| Compound | Symmetry | Method | Cohesive energy [eV atom⁻¹] | experiment |
|---|---|---|---|---|
| PbF<sub>2</sub> | Fm-3m | AFQMC | 4.179 | PbF2 (phase not stated): cohesive energy = 3.51 eV per atom (heats of formation) |